At the DFT-LDA level, Au₄NI [I4̄m2] (remark: doubtful: it includes the strain energy of another functional's geometry) shows a ΔHf of 0.47 eV/atom. According to DFT (PBE), Zn₂SSe [R3m] has a ΔHf of -0.74 eV/atom. According to HSE06+D3(BJ)-ATM, Ga2SeS [P-3m1] has a computed minimum direct band gap of 2.139 eV. At the PET-OMat-S (machine-learned potential) level, Mg2CoAg [P4/mmm] shows a ΔHf of -0.02 eV/atom. According to PET-MAD-S 1.6 (machine-learned potential), GeSnO₄ [P2₁/c] ((001) biaxial strain, ε = +0.8%) has a lowest zone-centre optic mode frequency (negative when imaginary) of 139.8 cm⁻¹. At the DFT (PBE) level, NbCu2 [P6422] (at 4.5 GPa) shows an average volume per atom of 14.0 Å3/atom. At the EAM (force field) level, TiWCo₄ [F4̄3m] shows a Voigt–Reuss–Hill shear modulus of 75.80 GPa, a Young's modulus (Voigt–Reuss–Hill average) of 201.2 GPa, a stiffness matrix element C11 of 273.3 GPa, a stiffness matrix element C12 of 154.1 GPa and a stiffness matrix element C44 of 89.05 GPa. According to PBE+D3(BJ), InGaSe₂ [R3m] has a ΔHf of -0.51 eV/atom.